| Compound | Space group | Functional | Remark | Formation energy from the elements [eV atom⁻¹] |
|---|---|---|---|---|
| tetragonal Mn4Co5 | I4/mmm | DFT-PBEsol | - | 0.12 |
| trigonal ordered Mg0.25Zn0.75S0.25Se0.75 | P3m1 | DFT-PBEsol | - | -0.81 |
| monoclinic SnHg2Zn3S6 | C2 | DFT-HSE06 | doubtful: it includes the strain energy of another functional's geometry | -0.34 |
| Zr3TiC2Pb2 | P3m1 | DFT-PBEsol | - | -0.73 |
| hexagonal HfMo6P4 | P-6m2 | DFT (LDA) | doubtful: it includes the strain energy of another functional's geometry | -0.66 |
| trigonal InGa3NSb3 | P3m1 | DFT (LDA) | doubtful: it includes the strain energy of another functional's geometry | 0.15 |
| trigonal PbMg2Se2Te | P3m1 | MACE-MPA-0 (machine-learned potential) | - | -0.87 |
| hexagonal RbHgNO3Cl2 | P6_3/mmc | LAK | doubtful: it includes the strain energy of another functional's geometry | -0.97 |
| Ga5AlN3As3 | P3m1 | DFT-r2SCAN | - | -0.33 |
| rhombohedral In4Al3P6Sb | R3m | DFT-r2SCAN | - | -0.43 |
| cubic HfNiAgAl | F-43m | RPA@r2SCAN | - | -0.11 |
| tetragonal SrMgCdSi2 | P4_2/mmc | DFT-HSE06 | doubtful: it includes the strain energy of another functional's geometry | -0.29 |